Q: What does RS-DDH give for half-Heusler BiRhZr (+1% biaxial strain parallel to (001))?
A: The computed bandgap is 1.2 eV.

Q: What does DFT (PBEsol) give for Ta2Ru2IrCo3 (C2/m)?
A: The volume is 13 Å^3/atom.

Q: What does TASK give for SnSi9 (R3m)?
A: The computed bandgap is 0.3 eV.

Task: estimate the DFT (r2SCAN) result for hexagonal TiClI3 (P63mc, #186) (6 GPa).
Answer: computed minimum direct energy gap 1.509 eV

Q: What does DFT (r2SCAN) give for monoclinic AlIn4Sb3P2 (Cm, #8) (+0.5% biaxial strain parallel to (001))?
A: The total energy per atom referenced to zero strain is 0.393 meV per atom and the mean in-plane normal stress in the tension-positive convention is 0.417 GPa.

Q: What does DFT (r2SCAN) give for cubic GaSe (Fm-3m, #225)?
A: The E_form is -0.4 eV/atom.
In the lab, GaSe (phase not stated) shows a formation enthalpy of -35 kcal/mol, or -0.759 eV/atom (298 K, combustion calorimetry).

Q: What does SevenNet-0 (machine-learned potential) give for cubic CoFe7 (Im-3m, #229)?
A: The softest optical mode frequency at q = 0 (negative if unstable) is 44.81 cm-1.

Task: estimate the DFT (r2SCAN) result for tetragonal ZrGd3O (P-4m2, #115).
Answer: elastic tensor component C44 52.62 GPa, Poisson's ratio (Hill) 0.250, vL (polycrystal) 3.726 km/s, transverse sound velocity vt of the polycrystalline aggregate 2.150 km/s and Debye temperature from elastic wave velocities 247.6 K